Y4GeO8 (Pnma), Mg-for-Y substitution, 8d site (0.1, 0.01, 0.53), growth conditions most favorable to the defect
functional: r2SCAN with HSE06 band edges
formation energy ΔE_f with the Fermi level at the center of the bandgap: 0.56 eV